{"formula": "HfTa2Ge2", "sg": "P4/mbm", "xc": "MACE-MPA-0 (machine-learned potential)", "volume per atom [Å³/atom]": 17.2}
{"formula": "Y3GaS6", "sg": "Cmc21, #36", "xc": "r²SCAN", "volume per atom [Å³/atom]": 22.9}
{"formula": "OsTlOCl4", "sg": "C2/m, #12", "xc": "r²SCAN+rVV10", "volume per atom [Å³/atom]": 21.5}
{"formula": "CsKPb2Br6", "sg": "Amm2, #38", "xc": "r²SCAN", "volume per atom [Å³/atom]": 36.8}